| compound | symmetry | case | functional | remark | result |
|---|---|---|---|---|---|
| orthorhombic Ga3Ir4Ti | #51 | - | DFT (r2SCAN) | - | N(EF) 0.40 per eV per atom |
| hexagonal GaLa6Sb2 | #189 | - | r2SCAN+rVV10 | - | electronic density of states N(EF) with SO coupling 0.50 per eV per atom |
| rhombohedral MoV6 | #148 | - | DFT (r2SCAN) | metallic, and in good metals electrons carry most of the heat | Wiedemann–Franz estimate of the electron thermal conductivity in PBEsol at 300 K 28 W m-1 K-1; K/μ 4.49; compressional wave velocity 6.16 km/s; shear-wave speed cs 2.55 km/s; mean acoustic wave velocity 2.89 km/s; Debye temperature TD 360 K; minimum lattice contribution to the thermal conductivity 1.1 W m-1 K-1 |
| monoclinic C3H4CuN3S | #14 | - | r2SCAN+rVV10 shifted to the HSE06 gap | - | static refractive index n(0) 1.98; optical dielectric constant 3.93; RI at 589 nm 2.05; birefringence in the long-wavelength limit 0.226; birefringence Δn at 589 nm 0.249; Abbe no. 19 |
| Na2MnF4 | Pbam | - | hybrid DFT (HSE06) | - | theoretical minimum direct band gap 4.98 eV |
| monoclinic La3Ge4Si2 | #12 | - | DFT (r2SCAN) | - | CIELAB lightness 83; a* value -2; yellowness (b*) 10; chroma in the CIE L*a*b* colour space 10 |
| C14H14O3 | P21 | - | r2SCAN+rVV10 | - | hull distance 158 meV/atom; atomization energy per atom 5.05 eV atom⁻¹; mass per unit volume 1.36 g/cm3 |
| LaAl | Cmcm | - | DFT (r2SCAN) | metallic, and in good metals electrons carry most of the heat | carrier thermal conductivity at 300 K according to the Wiedemann–Franz law 16 W m-1 K-1; K/μ 1.54; compressional wave velocity 4.45 km/s; shear-wave speed cs 2.62 km/s; mean acoustic wave velocity 2.91 km/s; Debye temperature TD 290 K; minimum lattice contribution to the thermal conductivity 0.61 W m-1 K-1 |
| tetragonal Ag4CuPd4 | #139 | - | DFT (r2SCAN) | - | mean Pd Bader volume 16.2 Å3; mean Cu Bader volume 12.5 Å3; mean Ag Bader volume 15.6 Å3 |
| Ba2Mn2PO3F7 | P21/c | - | r2SCAN+U | - | 44 component of the elastic stiffness tensor in Voigt notation 22.9 GPa; 55 component of the elastic stiffness tensor in Voigt notation 29.4 GPa; 66 component of the elastic stiffness tensor in Voigt notation 20.3 GPa; 15 component of the elastic stiffness tensor in Voigt notation -6.0 GPa; 25 component of the elastic stiffness tensor in Voigt notation 2.2 GPa; 35 component of the elastic stiffness tensor in Voigt notation -4.1 GPa |
| hexagonal InPd2Y | #194 | - | DFT (r2SCAN) | - | main component Vzz of the EFG tensor at Y -4.57 ×10²¹ V/m²; electric field gradient asymmetry η at the yttrium nucleus 0.00; main component Vzz of the EFG tensor at Pd -1.23 ×10²¹ V/m²; electric field gradient asymmetry η at the palladium nucleus 0.00; Pd quadrupolar coupling constant CQ (absolute value) 19.6 MHz; highest Pd NQR frequency 5.88 MHz |
| La6GaSn | P4/mmm | 119Sn Mössbauer spectrum | DFT (r2SCAN) | - | Sn IS vs. CaSnO3 or SnO2 1.79 mm/s; ΔEQ(Sn) -0.10 mm/s; main component Vzz of the EFG tensor at Sn 1.15 ×10²¹ V/m²; electric field gradient asymmetry η at the tin nucleus 0.00 |